Computed values

rSCAN gives LaSiGeTaO8 in I-4m2 (remark: doubtful: it includes the strain energy of another functional's geometry) a formation enthalpy of -2.84 eV atom⁻¹.

PBEsol predicts that La₂Co₃ in Cmce has a formation enthalpy of -0.07 eV atom⁻¹.